LAK predicts that RuIr2Co3 (P3m1, #156) has a density of states within about 0.2 eV of the Fermi level of 0.880 states/eV per atom, a spin polarisation near the Fermi level of -19.95 % and a largest spin moment on one atom of 2.079 μB.

DFT (PBEsol) gives calcium ruthenium trioxide (Imma, #74) a formation energy of -1.88 eV/atom.

DFT (PBEsol) predicts that CaTaSbO6 (F-43m, #216) has an electron effective mass of 0.37 m_e.

vdW-DF-C09 predicts that HfVTi2O8 (Cmmm) (-0.8% uniaxial strain along [100]) (remark: doubtful) has a density of states within about 0.4 eV of the Fermi level of 0.273 states/eV per atom and a spin polarisation near the Fermi level of 91.15 %.